First-principles data

Compound & Space group & System & Functional & Remark & Result \\
\hline
Si(111)-(2×2) adatom and rest-atom structure, clean & - & etch step CF3I(g) → CF3 (on 1 Si) + I (on 1 Si) (CF3I breaking its C-I bond), 1.54 nm² cell & transition-state theory on r²SCAN+rVV10 & not checked against measurements & common logarithm of the reaction frequency per free site in s⁻¹ at 250 °C, gas supplied at 1 Torr 3.5; common logarithm of the reaction frequency per free site in s⁻¹ at 600 °C, gas supplied at 1 Torr 3.0; log10 of the rate constant (s⁻¹) from the adsorbed state at 25 °C 7.5; log10 of the rate constant (s⁻¹) from the adsorbed state at 250 °C 9.8; log10 of the rate constant (s⁻¹) from the adsorbed state at 600 °C 11.0 \\
Si-H bond of SiH3-H oxidized by aqueous H2O2 in the presence of F⁻ & - & 3 further explicit waters, etchant at 1 mol/L, its parts already together, an alternative to the lowest path found, multistep oxidation & PBE0-D3(BJ)/SMD//B3LYP-D4 & this method missed its lab check & Gibbs free energy of activation ΔG‡ at 25 °C for the greatest climb from the reactants or any previously reached minimum 113.9 kJ/mol \\
Ti (titanium) & P6_3/mmc, hexagonal & Pd impurity & r²SCAN & this method missed its lab check; this route is in doubt & activation energy for interstitial diffusion at equilibrium, referenced to the most stable site 2.42 eV \\
amorphous InGaO_x (In/Ga = 2/1) & - & O atom (bonded to 3 In; 2.88 Å from the defect) at an O vacancy holding one H (charge -1; as H on metal; the missing O was bonded to 2 In and 1 Ga; nearest metals Ga at 1.8 Å, In at 2.0 Å, In at 2.4 Å, In at 3.4 Å and In at 3.5 Å) & r²SCAN & not checked against measurements; a learned potential made the glass; it may ionize in a larger cell; metals trap two of the electrons, and in HSE06 such forms are almost never as stable as charge +1; includes a lasting rearrangement of the glass; without the cell's charged background, about 0.2 eV higher per unit of positive charge; with the core hole its sign may differ & initial-state ΔBE(O 1s) vs. the O mean in the defect-free film -0.50 eV; initial-state contribution to the O 1s binding energy shift, referenced to the same atom with no defect present 0.13 eV \\
indium substituting for hafnium near the interface of amorphous HfO2 on amorphous InGa3Zn2O8 & - & 0.6 Å into the amorphous HfO2 from interface 2, at a site bonded to 6 O & r²SCAN & one site in one model; a metastable level in HSE06; the same calculation in HSE06 missed its lab check & 0/-1 CTL referenced to the VBM of amorphous InGa3Zn2O8 0.27 eV \\
Ge on Si's site near the interface of pseudomorphic Si0.5Ge0.5 on Si(001) & - & 2.0 Å into the Si from interface 1, at a site bonded to 4 Si, Fermi level at the VBM of Si0.5Ge0.5, against Ge and Si & r²SCAN & one site in one model; not checked against measurements & E_form(q = 0) 0.03 eV \\
WCl6* → WCl5* + Cl* on Si-terminated tetragonal WSi2(112) with 6.4 Cl/nm² preadsorbed & - & 1.24 nm² cell & rev-vdW-DF2 & this method missed its lab check on clean surfaces' barriers; the surface itself rearranges; it may split as it lands; a ligand has nearly left the adsorbed molecule; the layer has a lower arrangement that the search missed; the barrier may be too high, as the path starts above the reactants' lowest state; the layer rearranges into a higher form than its reference, and a lower one may exist; may include a further rebuilding of the surface & energy barrier for the surface reaction from the adsorbed initial state 0.36 eV \\
wurtzite ZnO & P63mc & Na on Zn's site next to S on O's site, charge +1, atom: S with 1 O at 1.73 Å, 2 Zn at 2.29 Å and 1 Na at 2.68 Å, part of the defect & r²SCAN & - & S Bader charge q (ground state) -0.11 e \\
gas-phase reaction W(CH3)6 + N2H4 → W(NH2NH)(CH3)5 + CH4 & - & - & ωB97X-D3(BJ) & - & newly formed W–N bond distance in product 1 1.95 Å; MBO(W–N) for the new bond in the first product 1.49; Hirshfeld partial charge on the W atom of the first product 0.60 e; H-C distance (new bond, second product) 1.10 Å; MBO(H–C) for the new bond in the second product 1.00 \\
reaction Ta(NH2)(Cp)* → TaCp(NH)* + H* on N-terminated ε-TaN(10-11) & - & - & rev-vdW-DF2 & this method puts whole depositions too far uphill & energy change of the surface reaction, each species adsorbed on its own -1.08 eV \\
the aqueous conversion of [Cr(C2H5O7P2)(H2O)4] (octahedral, quartet, ligand bound by 2 phosphoryl O, protonated at alcohol O and phosphoryl O) to [Cr(C2H6O7P2)(OH)(H2O)3] (octahedral, quartet, ligand bound by 2 phosphoryl O, protonated at alcohol O and phosphoryl O ×2) & - & balanced by liquid water; ligand, in any protonation state: 1-hydroxyethane-1,1-diphosphonate & LC-ωPBE-D3(BJ)/SMD//B3LYP-D4 with no outer waters & not checked against measurements & standard Gibbs energy difference (products − reactants) at 25 °C -3.3 kJ/mol \\
(0001) surface of β-Si3N4 with 6.0 NH2 nm⁻² and 6.0 NH nm⁻² & - & etch step (*N)SiF3 + HF(g) → *NH + SiF4(g) (HF breaking the last Si-N back bond; once the site has reacted with 2 HF; the site also has a dative bond), 1.50 nm² cell & RPBE//r²SCAN+rVV10 & not checked against measurements; other bonds change too; the by-product is still bonded; the reference surface relaxed to a lower form & ΔE_rxn (separated reactants → adsorbed products, before desorption) -1.14 eV; E_des of the gaseous product -0.11 eV \\